According to harmonic transition-state theory on optB88-vdW//rev-vdW-DF2, the decomposition Al(C₂H₅)₃* → Al(C₂H₅)₂* + C₂H₅* at 1.2 iPr-dad nm⁻² precoverage on Al/Ni-terminated NiAl(110) (1.64 nm² cell, iPr-dad: 1,4-diisopropyl-1,4-diazabutadiene) (remark: the same calculation in rev-vdW-DF2 missed its lab check on clean surfaces' barriers; no saddle, and the path may rise further; may be too fast, as any rise to the separated fragments isn't counted) has a log10 of the forward rate constant in s⁻¹ (200 °C) of 12.5, a log10 of the forward rate constant in s⁻¹ (300 °C) of 12.6, a log10 of the forward rate constant in s⁻¹ (400 °C) of 12.8 and a log10 of the reaction probability per collision from the gas (300 °C, if the layer doesn't block it) of 0.0.
At the r2SCAN level, the Cl-O pair (Cl on Mo's site and interstitial O) in Mo (space group Im-3m) (108-site supercell) (remark: not checked against measurements; the interaction reaches far, so further shells and periodic images may matter) shows a binding energy (of the most stable configuration found, positive if they attract) of 2.047 eV.
At the LDA level, 4 layers of GaS stacked AbbA BccB CbbC BaaB (anion sites in capitals) (bottom-up stacking notation, uppercase anions) (remark: not checked against measurements) shows a spacing between the facing atomic planes of layers 1 and 2 (from the bottom) of 3.015 Å, a spacing between the facing atomic planes of layers 2 and 3 (from the bottom) of 3.058 Å and a spacing between the facing atomic planes of layers 3 and 4 (from the bottom) of 3.015 Å.
At the RPBE level, V_O near the interfaces of SiO₂ on polar-terminated Al₀.₂₅Ga₀.₇₅N (5.9 Å into the amorphous SiO2 from interface 1, the metal face, (0001), of Al0.25Ga0.75N against SiO2, total charge 0, reaction: among the atoms of Si-Si + H2, a step that breaks H-H and forms Si-H and Si-H) (remark: one path at one site in one model; may include a change elsewhere in the stack; not checked against measurements) shows an energy of the final state relative to the neutral site alone and H2 in the gas of -2.16 eV.
According to PBEsol + non-self-consistent spin-orbit coupling on rescaled r²SCAN geometries, a freestanding (101) thin film (t = 0.78 nm) of Ta₂Si (space group #140) (slab of 12 atomic planes cleaved to leave Ta 0.34 Å above the underlying Si plane on each face, conduction along [11̄1̄] at 300 K) (remark: not checked against measurements) has a ballistic conductance per width of 3.26 G₀/nm, a ballistic conductance per cross-sectional area of 0.325 ×10¹⁵ S/m², a ratio to the bulk's ballistic conductance per area of 1.10 and a ratio to the bulk's conductivity (at the same constant relaxation time) of 0.539.
At the r²SCAN+rVV10 level, a C atom (bonded to H, O and 2 C) of intact adsorbed iPrOH on bare β-Ga2O3(010) (coverage 0.73 per nm²) (remark: the surface is metastable, as it has a lower form) shows a bond length C-H of 1.09 Å, a bond length C-O of 1.47 Å, a shortest bond length C-C of 1.51 Å, a longest bond length C-C of 1.52 Å and a height above the adsorbate-free surface's top heavy atom of 2.6 Å.
At the r²SCAN+rVV10 with HSE06 band edges level, substitutional niobium on the cadmium site in wurtzite CdSe (remark: a charge may not be stable; a further charge may be stable) shows a highest stable charge of 3 e.
At the HSE06 level, substitutional potassium on the zinc site in SnZn₂O₄ (space group #91) (Wyckoff 4c, CN = 4 (O), d_avg = 1.99 Å) (remark: a lower state may be missing; a charge may not be stable; not checked against measurements) shows a zero phonon line (electron capture at charge 0) of 2.64 eV, a relaxation energy (electron capture at charge 0) of 0.87 eV, a mean phonon energy (electron capture at charge 0) of 58 meV, a lower bound on the Huang Rhys factor (electron capture at charge 0) of 15.0, a classical barrier to nonradiative capture (electron capture at charge 0) of 0.89 eV and an emission peak if radiative (electron capture at charge 0) of 1.76 eV.
At the RPBE on r²SCAN geometries level, an interstitial rhodium atom in TiC (space group #225) (remark: not checked against measurements; it pushes an atom of C off its site) shows a solution energy (against bulk Rh) of 6.48 eV.
At the r2SCAN level, an O atom (bonded to 2 In and 3 Zn; 3.25 Å from the defect) at an O vacancy holding one H (charge +1; as H on metal; the missing O was bonded to 4 Zn; nearest metals Zn at 1.9 Å, Zn at 1.9 Å, Zn at 2.4 Å, Zn at 3.1 Å and Zn at 3.2 Å) in amorphous In-Zn oxide (In:Zn = 1:2) (remark: such values missed their lab check; a learned potential made the glass) shows a quadrupole coupling C_Q of ¹⁷O of -2.13 MHz and a field-gradient asymmetry η of 0.84.
At the LAK on r²SCAN geometries level, a Ga atom (bonded to 4 O; 3.38 Å from the defect) at interstitial H (charge -1; as H on metal; nearest metals Zn at 1.7 Å, Zn at 1.7 Å, Ga at 3.1 Å, Ga at 3.2 Å and Ga at 3.4 Å) in Ga-Zn-O in the amorphous phase (Ga:Zn at. ratio 1:1) (remark: such values missed their lab check; a learned potential made the glass; usually not the lowest form at this charge) shows a quadrupole coupling C_Q of ⁷¹Ga of 14.7 MHz.
At the PBEsol ΔSCF on HSE06 geometries level, a Hf atom (bonded to 6 O at 2.01 to 2.25 Å and 1 F at 2.20 Å; bonded to the added F; 0.2 Å into the amorphous HfO2 from the interface) at an O vacancy with added 2 F (charge +2; 1.5 Å into the amorphous HfO2 from the interface) in a stack of HfO₂ on InGa₃Zn₂O₈ (both amorphous) (remark: atoms' shifts narrowly missed their lab check; one small model of the interface; includes a wider rearrangement of the stack; the frozen core made Hf's shifts 21% too large in test molecules) shows a core-level Hf 4f binding-energy shift (relative to the same atom without the defect) of 0.37 eV, an initial-state part of the Hf 4f shift (relative to the same atom without the defect) of 0.32 eV and a final-state (screening) part of the Hf 4f shift (relative to the same atom without the defect) of 0.05 eV.
At the r²SCAN+rVV10 level, a single Cu atom adsorbed at the B step edge (triangular microfacet) of Ag(111) shows an energy at the step's foot relative to the terrace of -0.617 eV.
According to PBEsol, N at the coherent Σ3 (112)[11̄0] twin STGB of W (bcc) (solute coverage 1.36 atoms/nm²) (remark: the same calculation in r2SCAN missed its lab check) has a segregation energy from its most stable site in bulk W (negative if bound) (most stable site) of -1.82 eV.
According to HSE06 on r²SCAN geometries, an O atom (bonded to 1 In and 3 Zn at 1.91 to 2.21 Å) in In-Zn-O in the amorphous phase (In:Zn at. ratio 1:1) (undefected host, quenched structure no. 5) (remark: such values missed their lab check; a learned potential made the glass) has a quadrupole coupling C_Q of ¹⁷O of 2.14 MHz.
According to RPBE//r²SCAN+rVV10, the etch step (*O)SiF3 + HF(g) + NH3(g) → *OH + NH3(g) + SiF4(g) (HF breaking the last Si-O back bond, with NH3 as the proton's relay; once the site has reacted with 2 HF) on a-SiO₂ with F at an areal density of 4.1 × 10¹⁴ cm⁻² (initial d(Si-F) = 1.56, 1.57, 1.57 Å and d(Si-O) = 1.60 Å at the reacting Si, 1.60 Å bond broken, cell area 1.45 nm²) (remark: r2SCAN+rVV10 missed its lab check on barriers; a barrierless path may exist; a higher saddle may lie on the way; one patch of a glass that a learned potential made; one site of one small amorphous model; the saddle covers only a later part of the step; the surface is metastable, as it has a lower form) has a transition-state energy (relative to the separated reactants) of 0.31 eV.
According to r2SCAN, Sn at the Σ7 (0001) twist grain boundary in hcp Ru (one solute atom per 1.33 nm²) (remark: only its sign was checked against measurements) has a Rice-Wang change in the work of separation per solute atom (negative if embrittling) (solute at its most stable site on either fracture surface) of -1.81 eV and a change in the work of separation per area (solute at its most stable site on either fracture surface) of -0.22 J/m².
At the r2SCAN level, an O atom (bonded to 1 In and 3 Zn; 2.56 Å from the defect) at an O vacancy with one H 2.1 Å away (charge -1; as H on metal; the missing O was bonded to 1 Ga and 3 Zn; the metals nearest to the vacant site are Ga at 1.5 Å, Zn at 1.7 Å, Zn at 1.8 Å, Zn at 2.0 Å and Zn at 3.3 Å) in amorphous mixed oxide of indium, gallium and zinc in the atomic proportions 1:1:2 (remark: such values missed their lab check; a learned potential made the glass; it may ionize in a larger cell; metals trap two of the electrons, and in HSE06 such forms are almost never as stable as charge +1) shows a quadrupole coupling C_Q of ¹⁷O of -2.21 MHz and a field-gradient asymmetry η of 0.81.
At the HSE06 on r²SCAN geometries level, an O atom (bonded to 1 In and 2 Ga at 1.84 to 2.10 Å) in In-Ga-O in the amorphous phase (In:Ga at. ratio 2:1) (undefected host, quenched structure no. 3) (remark: such values missed their lab check; a learned potential made the glass) shows a quadrupole coupling C_Q of ¹⁷O of 4.78 MHz.
According to r²SCAN+rVV10 on rescaled r²SCAN geometries, an interstitial hydrogen atom in Ti₅Si₃ (space group #193) (H₂ partial pressure of 1 bar, provided no compound precipitates) (remark: not checked against measurements; beyond the dilute limit, so only a formal value) has a log10 of the solubility in H atoms per host atom (100 °C) of 5.5, a log10 of the solubility in H atoms per host atom (400 °C) of 1.2 and a log10 of the solubility in H atoms per host atom (800 °C) of -0.7.
At the r²SCAN+rVV10 level, RuCp2 adsorbed on Si(111), with one F on each top Si atom (molecularly adsorbed at 0.87 per nm²) (remark: the gap nearly closes, so it's sensitive to the cell and method; an idealized termination) shows a deformation energy of the surface of 0.00 eV, a deformation energy of the adsorbate of 0.00 eV, an interaction energy of the deformed adsorbate and surface of -0.38 eV and a nonlocal dispersion term of the adsorption energy of -0.30 eV.
According to ωB97M-V without VV10//ωB97X-D3(BJ), gaseous MgCpPh (name: (cyclopentadienyl)(phenyl)magnesium) (remark: not checked against measurements) has a mean static electronic polarizability of 21.6 Å³.
At the r2SCAN level, the polar Pca2₁ phase of HfO₂ with 3.12 cat.% Ca and 6.25 cat.% Ta (at zero stress, one Hf₂₉Ta₂CaO₆₄ SQS realization, spatially uniform switching, roles of polar and spacer layers exchanged) (remark: not checked against measurements) shows an energy of the reversed state relative to the start, with the dopants left in place of -0.2 meV per formula unit and a spontaneous polarization (half the charge switched along c) of 52.1 μC/cm².
According to HSE06 on r²SCAN geometries, a Ga atom (bonded to 4 O; 3.80 Å from the defect) at an O vacancy (charge 0; the missing O was bonded to 2 In and 1 Ga; nearest metals In at 1.7 Å, Ga at 1.8 Å, In at 2.6 Å, Zn at 3.7 Å and Ga at 3.8 Å) in amorphous mixed oxide of indium, gallium and zinc in the atomic proportions 10:1:1 (remark: such values missed their lab check; a learned potential made the glass) has a quadrupole coupling C_Q of ⁷¹Ga of 15.8 MHz.
At the r2SCAN level, a Zn atom (bonded to 4 O at 1.92 to 2.04 Å) in amorphous mixed oxide of indium, gallium and zinc in the atomic proportions 2:1:3 (undefected host, quenched structure no. 7) (remark: such values missed their lab check; a learned potential made the glass) shows a quadrupole coupling C_Q of ⁶⁷Zn of 19.5 MHz and a field-gradient asymmetry η of 0.53.
At the RPBE level, Nb diffusion along the Rh(111)/Ti-terminated TiN(111) coincidence interface (periodic interface cell with 16:13 surface cells, 13.9° between the lattices, TiN strain -0.4% × -0.4%) (remark: the same calculation in r2SCAN missed its lab check; an idealized interface; metastable, as the host can rebuild around the defect) shows an activation energy including any defect formation (along [-101]) of 3.04 eV, an activation energy including any defect formation (along [1-21]) of 3.04 eV, an activation energy in the easiest direction minus the bulk's of -0.38 eV and an activation energy in the easiest direction minus the bulk's, plus the segregation energy of -0.25 eV.
At the r²SCAN on HSE06 geometries level, the complex formed by substitutional aluminum on the lanthanum site and substitutional fluorine on the oxygen site in A-La₂O₃ (charge 0, spin 1/2, on the O site with 6 La at a mean 2.73 Å, about C1 symmetry, nucleus: La with 7 O at 2.33 to 2.74 Å, 3.86 Å from the atom with the most spin) (remark: the cell is far too small for this state) shows a net spin on the atom (in its Voronoi cell) of 0.007 electrons.
According to r²SCAN+rVV10, one N2 molecule in amorphous GeS2 (at one cell's bottleneck, centred 2.5 Å from the nearest atom of the undisturbed glass, closest contact N to S 2.93 Å) (remark: a learned potential made the glass) has a length of the hop over the barrier of 8.6 Å, a largest net move of an atom of the glass in the hop over the barrier of 0.3 Å, a barrier of that single hop from its shallower side (at coarser settings) of 0.41 eV and a barrier of that single hop from its deeper side (at coarser settings) of 0.76 eV.
At the r²SCAN-D4//ωB97X-D3(BJ) level, the gas-phase dissociative ionization e⁻ + MgH(NEt2) → Mg(NEt2) + H⁺ + 2 e⁻ (remark: not checked against measurements) shows a thermochemical threshold energy at 0 K of 16.48 eV.
According to r2SCAN, a Zn atom (bonded to 4 O; to 5 O without the defect; 2.63 Å from the defect) at an O vacancy with one H 2.3 Å away (charge -1; as H on metal; the missing O was bonded to 1 In, 1 Ga and 1 Zn; the metals nearest to the vacant site are Ga at 1.6 Å, In at 1.8 Å, Zn at 2.6 Å, Zn at 2.9 Å and Ga at 3.4 Å) in amorphous mixed oxide of indium, gallium and zinc in the atomic proportions 2:1:1 (remark: such values missed their lab check; a learned potential made the glass; metals trap two of the electrons, and in HSE06 such forms are almost never as stable as charge +1) has a quadrupole coupling C_Q of ⁶⁷Zn of 32.9 MHz and a field-gradient asymmetry η of 0.48.
According to optB88-vdW//rev-vdW-DF2, AlH₂Cl on Al/Cu-terminated θ-CuAl₂(101) (remark: the same calculation in rev-vdW-DF2 missed its lab check) has an adsorption energy (negative if bound) of -1.48 eV and a formation energy (against Al(s), HCl(g) and H2(g)) of -1.87 eV.
According to r²SCAN+rVV10, the ligand transfer O* + Hacnac → O-H* + acnac* (acnac = 4-iminopent-2-en-2-olate), which hands acnac to a top Hf atom (originally bonded to 6 O) on bare monoclinic HfO2(-111) (1.31 nm² cell) (remark: not checked against measurements) has an adsorption energy before reaction (negative if bound) of -2.22 eV, a reaction energy (from the separated reactants to the product) of -2.29 eV and a reaction energy (from the separated reactants to the product, in the surface's lowest form found) of -2.60 eV.